A neutral Fe vacancy in CaFe2Ni3 [P6/mmm] (36-atom cell) was studied in BEEF-vdW, where its density of electronic states g(E) within roughly 0.4 eV on either side of the Fermi level equals 0.788 states/eV per atom, its spin polarization P close to the Fermi level equals -61.03 %, its net spin magnetisation per cell equals 39.28 μB and its maximum atom-resolved spin moment equals 2.760 μB. Within r2SCAN+D3(BJ), the neutral Va_Sc defect (4-fold site) in Sc₅CuS₈ [F4̄3m, no. 216] (28-atom supercell, referenced to the pure elements) is found to have an E_f of 7.70 eV. Within r2SCAN+D3(BJ), the (110) surface of VPdAu [I4mm] (13.6 Å film) (remark: doubtful: it includes the strain energy of another functional's geometry) is found to have a surface energy σ of 1.88 J m-2. Within PET-MAD-S 1.6 (machine-learned potential), AuCu₂Zn [I4/mmm, no. 139] (remark: without LO-TO splitting) is found to have a highest optical phonon frequency at Γ of 200 1/cm. In₄Ga₄SSe₇ [Cm, no. 8] was studied in DFT (r2SCAN), where its computed largest spacing between adjacent energy levels near the Fermi level equals 1.029 eV and its computed energy of the lowest unoccupied state relative to the highest occupied state equals 1.029 eV. Within hybrid DFT (HSE06), Cs₆TeSO₈F₂ [F4̄3m, no. 216] is found to have a mean atomic volume of 25.3 Å^3/atom. Within WC, Al substituting for Zn in Zn2TiO4 [Fd-3m] (1 in 8) is found to have a net spin magnetisation per cell of 1 μB and a maximum atom-resolved spin moment of 0.384 μB. Within DFT (r2SCAN), a neutral Si-on-Ir antisite in SrIr2Si2 [I4/mmm] (45-atom cell) is found to have a density of electronic states g(E) within roughly 0.4 eV on either side of the Fermi level of 0.311 states/eV per atom. HfV₂P [Cmcm, no. 63] was studied in PET-OMat-S (machine-learned potential), where its GH equals 94.92 GPa, its Young's modulus (Voigt–Reuss–Hill average) equals 239.7 GPa, its VRH Poisson's ratio equals 0.263, its polycrystalline longitudinal sound velocity equals 5.851 km/s, its polycrystalline shear wave velocity equals 3.320 km/s and its Debye temperature from elastic constants equals 445.5 K. The (100) surface of TbNi2P2 [I4/mmm] (7.7 Å film) was studied in SevenNet-0 (machine-learned potential), where its surface energy σ equals 1.16 J m-2. ordered Sr₀.₈Ca₀.₂S [I4/mmm, no. 139] was studied in PET-OMAD-S (machine-learned potential), where its c44 equals 25.19 GPa, its VRH Poisson's ratio equals 0.239, its polycrystalline longitudinal sound velocity equals 5.240 km/s, its polycrystalline shear wave velocity equals 3.068 km/s and its Debye temperature from elastic constants equals 342.8 K. Mn3Si [Fm-3m] was studied in DFT (PBEsol) (remark: doubtful), where its total magnetic moment per atom equals 0.27 Bohr magnetons per atom.